DFT results

optB88-vdW run on Cu4Si [I4/m], +0.75% uniaxial deformation along [001] finished: volume = 12.1 Å³/atom